Simulation summary

Task: estimate the GGA-PBE result for the (111) surface of fluorite-type PtAl2 (Fm-3m) (17.0 Å film).
Answer: work function Φ 4.2 eV

Q: What does GGA-PBEsol give for a (100)-oriented LaIrNiAs2 surface (P4/nmm, #129) (8.7 Å film) (remark: doubtful: it includes the strain energy of another functional's geometry)?
A: The surface energy is 1.2 J/m².

Q: What does r2SCAN+rVV10 give for TaMoS4 (Pmmn, #59)?
A: The volume per atom is 19 Å³ per atom.

Task: estimate the r2SCAN0 result for In2Ga2Se3Te (P3m1, #156).
Answer: calculated largest energy gap near the Fermi level 1.809 eV and calculated gap between the highest occupied and lowest unoccupied levels 1.809 eV

Task: estimate the PET-OMat-S (machine-learned potential) result for Na3LiScNbN4 (Pm, #6) (remark: doubtful: the cell and its end members may not have kept one structure).
Answer: mixing enthalpy with respect to P2/m Li4ScNbN4 and P2/m Na4ScNbN4 24.48 meV atom⁻¹

Q: What does PBE+D3(BJ) give for MoVS4 (Pmma, #51) (remark: doubtful)?
A: The average DOS within approximately ±0.4 eV of the Fermi level is 0.465 states/eV per atom.

Task: estimate the PET-OMat-S (machine-learned potential) result for a (100)-oriented C54 TiSi2 surface (3.6 Å film).
Answer: surface energy 1.9 J/m²

Q: What does LAK give for Al2PSb (R3m, #160) (remark: doubtful: it includes the strain energy of another functional's geometry)?
A: The formation energy per atom is -0.4 eV/atom.

Task: estimate the GGA-PBE result for cristobalite-type BAsO4 (I-4).
Answer: calculated largest energy gap near the Fermi level 4.474 eV and calculated gap between the highest occupied and lowest unoccupied levels 4.474 eV

Q: What does PBEsol+D3(BJ) give for a (101)-oriented CuO surface (P4_2/mmc, #131) (10.1 Å film)?
A: The calculated E_gap is 0.0 eV.

Q: What does SevenNet-0 (machine-learned potential) give for a (100)-oriented MoCo2B4 surface (Immm, #71) (7.6 Å film)?
A: The surface energy is 2.5 J/m².

Q: What does PET-OMat-S (machine-learned potential) give for a neutral tin vacancy (V_Sn) in Ca3SnH2 (Cmcm, #63) (24-atom cell, from the pure elements)?
A: The defect formation enthalpy ΔH_f is 2.9 eV.